Computed values

Compound; Symmetry; Case; Functional; Remark; Result
SiO2(101) (α-cristobalite, 4.9 single silanols/nm²); -; reaction O-H* + GeF4 → O-GeF3* + HF (first ligand exchange), 1.63 nm² cell; r2SCAN+rVV10; -; change in slab dipole per cell along the outward normal from before to after the step, once any volatile product has left -0.06 e Å
single Zr atom adsorbed on Pd(100); -; -; transition-state theory on r2SCAN+rVV10 with PBEsol's prefactor; "this method missed its lab check on barriers; the slab's magnetism may be an artefact; the prefactor is assumed, and may be tenfold off"; "rate per path of the adatom exchange mechanism with a surface-layer atom at 25 °C 1500 s⁻¹; rate per path of the adatom exchange mechanism with a surface-layer atom at 100 °C 110000 s⁻¹; rate per path of the adatom exchange mechanism with a surface-layer atom at 250 °C 1.5e+07 s⁻¹; rate per path of the adatom exchange mechanism with a surface-layer atom at 400 °C 2.3e+08 s⁻¹"
monoclinic HfO2; No. 14; defect pair of a S substitutional on O and a Cu interstitial defect, charge 0, spin 1/2, on the O site with 3 Hf at a mean 2.08 Å, about C1 symmetry, nucleus: Hf with 7 O at 2.08 to 2.25 Å and 1 Cu at 2.84 Å, 2.84 Å from the atom with the most spin; DD-PBE0 on HSE06 geometries; "hardly checked against measurements for such a metal; this charge is never the stable one; the orbital term is left out, and may be large; the isotropic part lacks core polarization"; "A_iso(¹⁷⁷Hf) -6.45 MHz; ¹⁷⁷Hf dipolar HFC A_dip (A∥ = A_iso + 2A_dip) 2.81 MHz"
In-Ga-Zn oxide (amorphous, 2:1:3 metal atomic ratio); -; "O atom (bonded to 2 Ga and 1 Zn; 3.83 Å from the defect) at interstitial H (charge -1; as a hydroxyl; nearest metals Zn at 2.5 Å, Zn at 2.6 Å, Zn at 2.6 Å, Ga at 2.7 Å and In at 2.7 Å)"; HSE06 on r2SCAN geometries; "such values missed their lab check; a learned potential made the glass; it may ionize in a larger cell; metals trap two of the electrons, and in HSE06 such forms are almost never as stable as charge +1"; ¹⁷O C_Q 3.88 MHz
amorphous In-Ga-Zn oxide (In:Ga:Zn = 1:1:2); -; "Ga atom (bonded to 4 O and 1 H; to 4 O without the defect; 1.73 Å from the defect) at interstitial H (charge -1; as H on metal; nearest metals Zn at 1.6 Å, Ga at 1.7 Å, Ga at 3.5 Å, In at 3.5 Å and In at 3.6 Å)"; LAK on r2SCAN geometries; "such values missed their lab check; a learned potential made the glass; usually not the lowest form at this charge"; ⁷¹Ga quadrupolar coupling constant C_Q 9.8 MHz
Ge(110) surface with its remaining dangling bonds terminated by H; -; "reaction Ga(CH3)2* + H* → GaCH3* + CH4(g) (elimination from an adsorbed fragment; the group's CH3 leaves with the other site's H) at two bonded surface atoms (Ge-Ga(CH3)2 and Ge-H), 1.36 nm² cell"; ωB97M-V//r2SCAN+rVV10 with a CCSD(T) cluster correction; not checked against measurements; "E_act 2.12 eV; reverse activation energy from the adsorbed products 1.39 eV"
the reactant complex of the gas-phase ligand exchange Al(CH3CH(CH3)O)(CH3)2 + In(CH3)3 → Al(CH3)3 + In(CH3CH(CH3)O)(CH3)2; -; singlet; PW6B95-D3(BJ)//ωB97X-D3(BJ); not checked against measurements; enthalpy minus the summed enthalpies of the isolated reactants, all at 298 K -52.5 kJ/mol
Ti5Si3; No. 193; Cd interstitial defect; PBEsol on r2SCAN geometries; "not checked against measurements; it pushes an atom of Si off its site"; heat of solution of Cd from bulk cadmium 2.27 eV
H2_ad → 2 H_ad on Ir(111) with a preadsorbed I layer of 5.8 atoms nm⁻²; -; 1.03 nm² cell; harmonic transition-state theory on optB88-vdW//rev-vdW-DF2; "the same calculation in rev-vdW-DF2 missed its lab check on clean surfaces' barriers; an adsorbed state may be short-lived; only a state on top of the layer, and a chemisorbed one may have been missed; no saddle, as the path falls straight to the products"; "log10 k_fwd (s⁻¹) at 200 °C 10.2; log10 k_fwd (s⁻¹) at 300 °C 10.2; log10 k_fwd (s⁻¹) at 400 °C 10.3"
attack of F⁻(aq) that cleaves the Y–O linkage in Y(OH)2(H2O)–OSi(OH)3 (a molecular model of yttrium silicate); -; 3 further explicit waters, etchant at 1 mol/L, a path on which the metal first binds the new group; ωB97M-V/SMD//B3LYP-D4; "this method missed its lab check; the change with temperature is unreliable; the metal has fewer neighbors than in many solids, so may react far more easily than its film; the metal may hold too few waters; ωB97M-V's barriers on metals are below measured ones; forms with a further bridge, which can be much lower, were left out"; "overall free-energy barrier ΔG‡ (80 °C, largest climb from the reactants or any earlier minimum) 34.3 kJ/mol; log10 of the Eyring rate constant per bond (s⁻¹) at 80 °C and 1 M etchant 7.8"
oxidation of the Si-Ge bond in the SiGe cluster model Si(OH)2F-GeH3 by aqueous peracetic acid; -; 3 further explicit waters, etchant at 1 mol/L, multistep oxidation; PBE0-D3(BJ)/SMD//B3LYP-D4; "this method missed its lab check; the change with temperature is unreliable; ωB97M-V's barriers for Ge and SiGe are far above those from measured etch rates"; log10 of the Eyring rate constant per bond (s⁻¹) at 80 °C and 1 M etchant 3.1
perovskite superlattice with SrTiO3 and CaHfO3 layered parallel to the (111) plane; -; 3 and 1 cation planes in turn, stress-free, space group R3, pseudocubic axes a ≤ b ≤ c; r2SCAN+rVV10; "this method missed its lab check; the cell is polar, so this may be a frozen ferroelectric's response; omits the quantum motion that keeps real SrTiO3 non-polar"; "fractional soft-mode contribution to ε_ion along a 0.41; b-axis soft-mode contribution normalized to the b-axis ionic dielectric constant 0.41"
chlorinated α-Al2O3(0001) (5.1 nm⁻² terminal Cl, 5.1 nm⁻² bridging OH); -; reaction O-H* + TiCl4 → O-TiCl3* + HCl (first ligand exchange), 1.37 nm² cell; transition-state theory on HSE06-D3(BJ)//r2SCAN+rVV10; r2SCAN+rVV10 missed its lab check on barriers; "decadic logarithm of the rate of passage over the barrier (s⁻¹ per empty site) starting from gas at 1 Torr and 100 °C -17.8; decadic logarithm of the rate of passage over the barrier (s⁻¹ per empty site) starting from gas at 1 Torr and 200 °C -13.5; decadic logarithm of the rate of passage over the barrier (s⁻¹ per empty site) starting from gas at 1 Torr and 300 °C -10.6; decadic logarithm of the rate of passage over the barrier (s⁻¹ per empty site) starting from gas at 1 Torr and 400 °C -8.6; log10 of the first-order rate constant in s⁻¹ for barrier crossing from the adsorbed state at 100 °C -11.1; log10 of the first-order rate constant in s⁻¹ for barrier crossing from the adsorbed state at 200 °C -5.9"
a-Ga2O3; -; O atom (of those within 4 Å) whose 1s level changes most at an O vacancy (charge 0); LAK with a full core hole on r2SCAN geometries; "such values missed their lab check; a learned potential made the glass; some sites include a lasting rearrangement of the glass"; "O K-edge NEXAFS centroid position (528 to 548 eV, broadened by 1 eV, energy axis calibrated on the experimental ZnO peak, mean of 33 absorbing sites) 538.76 eV; center of gravity of the O K-edge absorption spectrum between 528 and 548 eV (broadened by 1 eV, calibrated against the measured peak of ZnO, lowest of 33 sites) 538.23 eV; highest of 33 site-resolved oxygen K-edge absorption centroids (taken from 528 to 548 eV, spectra broadened by 1 eV and calibrated to the experimental ZnO peak) 539.22 eV; site-to-site variation (1σ) in the O K-edge XAS centroid energy across 33 sites 0.27 eV; centre of gravity of the oxygen K-edge absorption spectrum over 528–548 eV, with 1 eV broadening and calibration to the measured peak of ZnO, averaged across the 28 sites with 3 Ga as bonded neighbours 538.78 eV"
bare (0001) β-Si3N4; -; "C atom (in C6H18N3Si; bonded to 2 H and N, and to Si of the surface) of reacted SiH(NMe2)3 (split into C6H18N3Si (on N and Si) and H (on N)), coverage 0.67 per nm²"; r2SCAN ΔSCF on r2SCAN+rVV10 geometries; "its lab check passed, but had no case like this; the surface is metastable, as it has a lower form; other products may be lower"; BE(C 1s) relative to E_vac of the surface prior to adsorption (single-line experimental calibration) 290.30 eV
ordered Mg0.125Zn0.875Se; No. 216; Ta substitutional on Mg, an ordered alloy; HSE06 hybrid DFT; -; "d_NN(Ta–Se) at q = +3 2.41 angstrom; tantalum displacement from the lattice site in the +3 charge state 0.02 angstrom; d_NN(Ta–Se) at q = +2 2.46 angstrom; tantalum displacement from the lattice site in the +2 charge state 0.02 angstrom; d_NN(Ta–Se) at q = +1 2.51 angstrom; tantalum displacement from the lattice site in the +1 charge state 0.01 angstrom"
Cu; No. 225; substitutional Mn-Ru pair (both on Cu sites), 108-site supercell, 3.57 Å apart, on lattice sites 3.57 Å apart, sharing 4 host neighbours; r2SCAN meta-GGA; this method missed its lab check on indium's pairs in Cu and Ag; binding energy (positive for attraction) 0.051 eV
AlN(10-10) with one OH on each top Al and one H on each top N; -; etch step *NH + HF(g) → F (on 1 Al) + *NH-H (HF splitting its H-F bond), 0.93 nm² cell; r2SCAN+rVV10; the surface is metastable, as it has a lower form; "Bader charge of the reacting Al atom at the transition state 2.53 e; Bader charge of the reacting N atom at the transition state -1.99 e; Bader charge of the reacting F atom at the transition state -0.84 e; Bader charge of the reacting H atom at the transition state 0.56 e"
ScAl; No. 221; free-standing (111) slab, 3.02 nm thick,, 31 atomic layers, both faces Al-terminated, 300 K, current along [1-21]; PBEsol on rescaled r2SCAN geometries; not checked against measurements; "ballistic Landauer conductance per unit width at μ − E_F = -0.2 eV 10.5 G₀/nm; ballistic Landauer conductance per unit width at μ − E_F = -0.1 eV 9.76 G₀/nm; ballistic Landauer conductance per unit width at μ − E_F = +0.1 eV 10.7 G₀/nm; ballistic Landauer conductance per unit width at μ − E_F = +0.2 eV 11.1 G₀/nm"
Ti adatom on Si/Ti-terminated C54 TiSi2(100); -; ideal cut, with a the shortest axis and c the longest; PBEsol + transition-state theory with r2SCAN vibrations; "the same calculation in r2SCAN missed its lab check on pure metals' adatoms; a lower path may exist; may depend on the cell's size; may not be converged with the cell's size; uses lower magnetic states in which it wasn't relaxed; this ideal face wouldn't be stable in equilibrium; the path runs obliquely to this direction"; "base-10 logarithm of the defect diffusion coefficient (cm²/s) parallel to [0-11] at 300 °C -17.9; base-10 logarithm of the surface mass-transport coefficient δD in cm³ s⁻¹ in the [0-11] direction at 100 °C, stoichiometric material -39.0; base-10 logarithm of the surface mass-transport coefficient δD in cm³ s⁻¹ in the [0-11] direction at 300 °C, stoichiometric material -28.8; base-10 logarithm of the surface mass-transport coefficient δD in cm³ s⁻¹ in the [0-11] direction at 400 °C, stoichiometric material -26.0"
GaAs; F-43m; Si on Ga's site at the Ga core of the perfect 60° dislocation, Burgers vector 1/2⟨110⟩, line along ⟨110⟩, glide plane (111), core structure: glide set, with a 5/7 ring and a single period, one defect per 16.0 Å of line; HSE06 on r2SCAN geometries; "the same calculation in r2SCAN missed its lab check in Si; includes the potential of a charged line, which depends on the cell"; "binding energy to the dislocation (positive = attractive) at a Fermi level 0.17 eV above the VBM 0.42 eV; binding energy to the dislocation (positive = attractive) at a Fermi level 1.08 eV above the VBM 1.22 eV"
In-Ga-Zn oxide (amorphous, 10:1:1 metal atomic ratio); -; "In atom (bonded to 6 O; to 5 O without the defect; 3.84 Å from the defect) at an O vacancy holding one H (charge +1; as H on metal; the missing O was bonded to 2 In and 1 Ga; nearest metals Ga at 2.0 Å, In at 2.3 Å, In at 2.7 Å, Zn at 3.7 Å and Ga at 3.8 Å)"; r2SCAN meta-GGA; "not checked against measurements; a learned potential made the glass; without the cell's charged background, about 0.2 eV higher per unit of positive charge; with the core hole its sign may differ"; "initial-state In 1s core-level binding energy shift relative to the In average in the defect-free film 0.04 eV; initial-state indium 1s core-electron binding energy minus that of the same atom without the defect 0.49 eV"
rutile GeO2; P42/mnm; Zn on Ge's site, charge -1, spin 1/2, about D2h symmetry, nucleus: O with 2 Ge at 1.84 to 1.87 Å and 1 Zn at 1.95 Å, 1.95 Å from the atom with the most spin, mean of 4 alike; HSE06 hybrid DFT; -; "¹⁷O HFC principal value A_ii (lowest in magnitude) -7.23 MHz; intermediate-magnitude principal value of the ¹⁷O hyperfine tensor -7.98 MHz; ¹⁷O HFC principal value A_ii (greatest in magnitude) -96.1 MHz; core spin-polarisation contribution to A_iso(¹⁷O) 24.6 MHz"
non-crystalline Ga-Zn oxide of metal composition Ga:Zn = 1:2; -; "H atom (of a hydroxyl; nearest O at 0.998 and 1.71 Å; its O has Zn at 2.00 Å (which has 4 O), Zn at 2.03 Å (3 O), Zn at 2.05 Å (4 O)) at interstitial H (charge -1; as a hydroxyl; nearest metals Zn at 2.4 Å, Zn at 2.4 Å, Zn at 2.4 Å, Zn at 2.7 Å and Ga at 2.9 Å)"; r2SCAN meta-GGA; "such values missed their lab check, which had only other elements; a learned potential made the glass; it may ionize in a larger cell; metals trap two of the electrons, and in HSE06 such forms are almost never as stable as charge +1; includes a lasting rearrangement of the glass"; "NQCC C_Q for ²H 0.197 MHz; EFG asymmetry parameter η 0.03"